Computed values

Within LAK on r2SCAN geometries, CdTe (F-43m) with Li on 1.56% of the Cd sites (2.3×10²⁰ cm⁻³) (periodic array of neutral dopants, at the undoped r2SCAN+rVV10 lattice, no spin-orbit coupling) (remark: not checked against measurements) is found to have an rms hole–defect scattering matrix element of the dopant multiplied by supercell volume Ω, for q = 0.42 Å⁻¹ at 0.12 eV from the valence band maximum of 26 eV Å³.

An O atom (in O3Ru; bonded to Ru, and to P and In of the surface) of reacted RuO4 (split into O3Ru (on In and P) and O (on In and P)) on bare InP(110) surface (at a coverage of 0.68/nm²) was studied in PBEsol ΔSCF on r2SCAN+rVV10 geometries (remark: not checked against measurements; other products may be lower), where its E$_B$(O 1s) − E$_B$(O 1s, O bonded to Ru in RuO$_4$ gas) equals -2.79 eV.